Fe5Co (No. 65) by r2SCAN => volume 12 A^3/atom
FeIrP (No. 216) by r2SCAN (remark: elastically unstable) => crystallographic density Dx 11.6 g/cm3
Zn8Si (I4/mmm) by r2SCAN => width of the photon-energy range with hyperbolic dispersion 0.00 eV, mean imaginary part of the interband dielectric function from 800 to 2500 nm 51
TiTe (titanium(II) telluride) (No. 194) by r2SCAN => average Ti Bader charge 1.25 e, average Te Bader charge -1.25 e